Simulation summary

gas-phase ion-pair formation e⁻ + AsH2(NEtMe) → AsH2⁻ + NEtMe⁺ (rearranged) + e⁻ by B2GP-PLYP-D3(BJ)//ωB97X-D3(BJ) (remark: not checked against measurements) => thermodynamic threshold energy at 0 K 6.29 eV
gas-phase dissociative ionization e⁻ + SnMe3(OAc) → SnMe2(OAc) + CH3⁺ + 2 e⁻ by ωB97M-V//ωB97X-D3(BJ) (remark: not checked against measurements) => thermodynamic threshold energy at 0 K 12.72 eV